We ran DFT (r2SCAN) on the (010) MgPb2Sn2Se5 surface (Imm2, No. 44) (film thickness 12.0 Å) and found that its ionization potential is 4.38 eV.
When a Se_Te (q = 0) center (3-fold site) in a sheet of Te2Se (48-atom host supercell) is calculated with HISS (remark: doubtful), the ionization potential is 6.17 eV.
When the (100) CaMgGe surface (Pnma, No. 62) (film thickness 7.4 Å) is calculated with DFT (r2SCAN), the ionization potential is 2.02 eV.
When the (100) Pb2HfRuO6 surface (I4/m, No. 87) (film thickness 8.5 Å) is calculated with hybrid DFT (HSE06), the ionization potential is 5.66 eV.
When a 2D form of VNICl3 (P-1, No. 2) (1 monolayer) is calculated with HSE06+D3, the ionization potential is 7.37 eV.
We ran N12 on the (100) surface of LaInOSe2 (P4/nmm) (8.2 Å film) and found that its ionization potential is 4.39 eV.
When the (100) surface of K4AgCl5 (I4) (4.8 Å film) is calculated with DFT (r2SCAN), the ionization potential is 5.17 eV.
We ran MS2 on the (001) surface of rock-salt NaCl (Fm-3m) (11.2 Å film) and found that its ionization potential is 6.92 eV. Experimentally, NaCl (Fm-3m) has an ionisation energy of 9 eV.
When the (100) surface of LaO2 (Immm) (11.1 Å film) is calculated with HSE12+SOC, the ionization potential is 4.68 eV.
We ran MVS on the (10-10) KPbBi surface (P63mc, No. 186) (film thickness 4.0 Å) and found that its ionization potential is 4.36 eV.
When the (010) surface of KRuO3 (P21/c) (8.2 Å film) is calculated with DFT-PBEsol, the ionization potential is 4.35 eV.
When the (110) surface of CaYIr (F-43m) (7.1 Å film) is calculated with DFT (r2SCAN), the ionization potential is 3.11 eV.